We ran rev-vdW-DF2 on the reaction H2* + I* → HI* + H* on Mo/Si-terminated tetragonal MoSi2(110) and found that its H-H distance in the transition state (breaking bond) is 2.19 Å, its H-I distance in the transition state (forming bond) is 1.67 Å, its magnitude of the transition state's imaginary frequency (rigid slab) is 15 cm-1, its net Bader charge on the adsorbate in the transition state is -0.32 e and its zero-point correction to the forward barrier is -0.09 eV.
When the reaction H2* → 2 H* on Al-terminated θ-CuAl2(001) precovered with 4.8 N(CH3)2 per nm² (simulation cell of 1.46 nm² in the surface plane) is calculated with rev-vdW-DF2 (remark: the surface itself rearranges; the search may have missed a lower arrangement of the layer), the H-H distance in the transition state (breaking bond) is 0.98 Å, the magnitude of the transition state's imaginary frequency (rigid slab) is 767 cm-1, the net Bader charge on the adsorbate in the transition state is -0.65 e and the zero-point correction to the forward barrier is -0.02 eV.
We ran rev-vdW-DF2 on H2_ads → 2 H_ads on Mo(110) (NH precoverage = 12.5 nm⁻²) (simulation cell of 1.12 nm² in the surface plane) and found that its H-H distance in the transition state (breaking bond) is 1.11 Å, its magnitude of the transition state's imaginary frequency (rigid slab) is 674 cm-1, its net Bader charge on the adsorbate in the transition state is -0.37 e and its zero-point correction to the forward barrier is 0.00 eV.